DFT results

| Crystal | Space group | System | Method | Remark | Result |
|---|---|---|---|---|---|
| orthorhombic BiSbSe$_{3}$ | #62 | Ni$_{\mathrm{Sb}}$ | r2SCAN+rVV10 with HSE06 band edges | - | no. of unpaired electrons for defect charge +1 0.00; no. of unpaired electrons for defect charge 0 1; no. of unpaired electrons for defect charge -1 2 |
| IGZO | #10 | Al$_{\mathrm{Ga}}$–Zn$_{\mathrm{Ga}}$ pair, alloy in an ordered configuration | HSE06 | shallow levels aren't counted | q$_{max}$ (most positive stable charge) 0 e; lowest stable charge state -1 e |
| strontium gallate | #4 | Ga$_{\mathrm{i}}$ | r2SCAN with HSE06 band edges | further charges may be stable | charge-state transition level (+1/+3) referenced to the VBM 2.76 eV; charge-state transition level (+1/+3) under the CBM 2.04 eV |
| Nb$_{2}$Se | #12 | V$_{\mathrm{Nb}}^{0}$, under Nb-rich conditions, 4i site with fractional coordinates 0.22, 0, 0.12 | r²SCAN | - | E$_{f}$ (unrelaxed) 1.13 eV; change in total magnetic moment 0.0 μ_B |
| 6H-MoCr$_{2}$Ba$_{3}$O$_{9}$ | - | (10$\bar{1}$2) surface, terminated by Ba (out of BaO$_{2}$), with half a layer of Ba, 2 O (out of BaO$_{2}$) and Cr beneath | r2SCAN+U | - | calculated band gap at the surface 1.08 eV |
| Gd2ZrO5 | Cmcm | (110) surface, ending in 2 O over O | r²SCAN | - | height of occupied surface states above the valence-band maximum (VBM) 0.22 eV; average surface stress (f$_{xx}$ + f$_{yy}$)/2 (positive in tension) 1.0 N/m |
| gallium nitride | - | C$_{\mathrm{N}}$–Ga$_{\mathrm{i}}$ pair | r²SCAN | - | binding energy of the complex for (C$_{\mathrm{N}}$–Ga$_{\mathrm{i}}$)$^{+2}$ from C$_{\mathrm{N}}^{-1}$ + Ga$_{\mathrm{i}}^{+3}$ (> 0 is attractive) 2.18 eV; binding energy of the complex for (C$_{\mathrm{N}}$–Ga$_{\mathrm{i}}$)$^{0}$ from C$_{\mathrm{N}}^{-1}$ + Ga$_{\mathrm{i}}^{+1}$ (> 0 is attractive) 1.26 eV |
| GeSe$_{2}$F$_{5}$ | #12 | (20$\bar{1}$) surface, F-terminated, with F and Se beneath | r2SCAN+rVV10 | - | average surface stress (f$_{xx}$ + f$_{yy}$)/2 (positive in tension) 0.2 N/m |
| gallium phosphide | - | migration of the B interstitial, 1- charge state | r²SCAN | - | migration energy E$_{m}$ for 3D transport 0.90 eV |
| 4H-silicon carbide | - | F$_{\mathrm{C}}$–P$_{\mathrm{C}}$ pair | r²SCAN | F_C–P_C(+4) may not be converged | ΔE relative to the closest pair (lowest found, q = +4, d = 4.35 Å) -0.21 eV; ΔE relative to the closest pair (lowest found, q = +4, d = 4.36 Å) -0.24 eV |
| AlGaAg$_{2}$Se$_{4}$ | #82 | Ga$_{\mathrm{Ag}}$, on the 2a site, fractional coordinates 0, 0, 0 | r2SCAN+rVV10 with HSE06 band edges | further charges may be stable | charge-state transition level (+1/+2) referenced to the VBM 1.01 eV; charge-state transition level (+1/+2) under the CBM 0.87 eV; charge-state transition level (0/+1) referenced to the VBM 1.10 eV; donor ionization energy (0/+1) 0.78 eV |
| delafossite silver aluminate | #166 | Ti$_{\mathrm{Al}}$ | r2SCAN with HSE06 band edges | further charges may be stable | no. of unpaired electrons for defect charge +1 0.00; no. of unpaired electrons for defect charge 0 1 |